Simulation summary

Calculations on P42/nmc tetragonal ZrO2, Sr on 6.25% of cation sites, compensating O vacancies on 3.12% of O sites (on a (111) polar-phase template at +2% epitaxial strain, in its own energetically favored orientation, one Zr30Sr2O62 quasirandom configuration) with r²SCAN+rVV10 (remark: this method missed its lab check) yield an energy relative to the monoclinic film of -28.0 meV per formula unit.